Simulation summary

DFT (r2SCAN) gives tetragonal potassium hexachlorostannate (uniaxially strained by -3% along [001]) an energy relative to the unstrained cell of 1.249 meV/atom and a uniaxial stress, positive in tension of -0.402 GPa.
DFT-PBE predicts that MoNi6Si6 [P6/mmm, hexagonal] ((0001)-plane biaxial strain: +1.2%) has an energy relative to the unstrained cell of 3.718 meV/atom and a mean in-plane stress, positive in tension of 4.189 GPa.
MACE-MPA-0 (machine-learned potential) gives TaHfC2 [R-3m, rhombohedral] ((0001)-plane biaxial strain: -0.5%) an energy relative to the unstrained cell of 1.247 meV/atom and a mean in-plane stress, positive in tension of -3.416 GPa.
rigid-ion Morse (force field) predicts that ZrTiO4 [Cm] (-0.8% uniaxial strain along [010]) has an energy relative to the unstrained cell of 0.747 meV/atom and a uniaxial stress, positive in tension of -2.117 GPa.